Compound  Symmetry  Functional  Energy of formation [eV/atom]
LiZrCu4  F-43m  DFT (r2SCAN)  -0.11